Calculated properties

orthorhombic Mg2AgAl in Amm2
functional: DFT (r2SCAN)
ε_2^inter(0.5 eV): 85
ε_2^inter(0.75 eV): 41
ε_2^inter(1 eV): 32
ε_2^inter(1.25 eV): 37
ε_2^inter(1.5 eV): 40
ε_2^inter(2 eV): 25

YNi2Pt3 in P6/mmm
functional: DFT (r2SCAN)
C11: 313 GPa
C12: 147 GPa
C13: 129 GPa
C33: 332 GPa
C44: 76.2 GPa

orthorhombic HfCuAl2 in Cmcm
functional: DFT (r2SCAN)
magnitude of C_Q(Cu): 20.7 MHz
highest nuclear quadrupole resonance frequency of copper: 11.4 MHz
V_zz(Al): 1.20 ×10²¹ V/m²
Al-site field-gradient asymmetry parameter: 0.40
magnitude of C_Q(Al): 4.26 MHz
highest nuclear quadrupole resonance frequency of aluminum: 1.24 MHz

hexagonal LaRhPtIn in P-6m2
functional: DFT (r2SCAN)
reflectivity at 450 nm: 51 %
reflectivity at 550 nm: 52 %
reflectivity at 633 nm: 53 %
reflectivity at 650 nm: 52 %

EuHf2N3 in P-3m1
functional: DFT (r2SCAN)
Fermi-level density of states g(E_F) in the presence of SOC: 0.28 per eV per atom

tetragonal Cu2MnAlTe4 in I-42m
functional: r2SCAN+rVV10
V_zz(Cu): -0.10 ×10²¹ V/m²
Cu-site field-gradient asymmetry parameter: 0.00
magnitude of C_Q(Cu): 0.513 MHz
highest nuclear quadrupole resonance frequency of copper: 0.256 MHz
V_zz(Mn): 0.66 ×10²¹ V/m²
Mn-site field-gradient asymmetry parameter: 0.00

monoclinic (NO2)2(S3O10) in Cc
functional: r2SCAN+rVV10 shifted to the HSE06 gap
refractive index for 589 nm light polarised parallel to the c-axis: 1.55
refractive index along the b axis at 589 nm: 1.57
refractive index along a* (λ = 589 nm): 1.81

CsLaFeZr6Cl18 in P-31c
functional: r2SCAN+rVV10 shifted to the HSE06 gap
static refractive index n(0): 2.13
high-frequency dielectric constant: 4.55
RI at 589 nm: 2.32
Δn (long-wavelength limit): 0.001
589 nm birefringence: 0.005
direct absorption onset at α = 1 μm⁻¹: 2.53 eV